Simulation summary

According to BSE on r²SCAN, α-lithium aluminate (R-3m, rhombohedral) has a linear dichroism of the Li K edge of 13.700 Mb and a depth of the Li K edge's first peak under the conduction band by the Bethe-Salpeter equation of 0.6 eV.